When the reaction Y-O-H* + TiCl4 → Y-O-TiCl3* + HCl (next cycle's ligand exchange; following O-H* + YCp3 → O-Y(C5H5)2* + CpH and then O-Y(C5H5)2* + H2O → O-Y(C5H5)(OH)* + CpH and then O-Y(C5H5)(OH)* + H2O → O-Y(OH)2* + CpH; the grafted Y is bonded to three O and one OH of the surface) on α-cristobalite SiO2(101) with 4.9 single silanols per nm² (1.63 nm² cell) is calculated with r²SCAN+rVV10 (remark: a surface group had already gained or lost an atom, unlike in the equation; the starting fragment isn't quite the equation's; so low a frequency is only rough), the lower bound on the imaginary barrier frequency ω‡ is 116 1/cm.